DFT results

O6 Sr2 Ti1 V1 (space group P4/mmm), +2.25% shear strain between [100] and [001] by GGA-PBEsol => net magnetization 0.06 Bohr magnetons per atom
As2 Cs1 Ni1 Te7 (space group C2) by r²SCAN => calculated band-gap energy 0.00 eV
zinc(II) oxide (ZnO), -0.5% uniaxial strain along [0001] by HSE06@PBE => calculated band-gap energy 2.46 eV; vs measured: unstrained ZnO (wurtzite, P63mc): band gap 3.37 eV
SnSiGe2 (space group Cm) by PET-OMat-S (machine-learned potential) => formation energy 0.08 eV atom⁻¹